First-principles data

MS-B86bl gives the (11-20) surface of KAsSeO6 (space group P312) (4.8 Å film) an ionization energy of 6.58 eV.